* ordered Ba0.5Sr0.5Tl2O2 (space group P2/m, No. 10): N12 (remark: doubtful: it includes the strain energy of another functional's geometry) ΔE_f -1.36 eV per atom
* BeMnO2 (space group I-42d), on the lattice of BeCdO2: GGA-PBEsol net spin moment 1.25 μB per atom